Computed values

WC run on molybdenum(III) chloride [Pm3̄m], pressurized to 0.5 GPa finished: N(E) within ~0.2 eV of E_F = 1.210 states/eV per atom, mean magnitude of the group velocity on the Fermi surface = 3.868 10⁵ m/s
HSE06+D3(BJ) run on ZrTiSe2Te2 [P3m1], at 3 GPa finished: theoretical band gap = 0.00 eV
DFT-HSE06 run on Sr₂AgO₂Cl [R3̄m] finished: theoretical band gap = 4.24 eV
r2SCAN+rVV10 run on Sr2NiO3I [P4/nmm] finished: volume per atom = 17.7 A^3/atom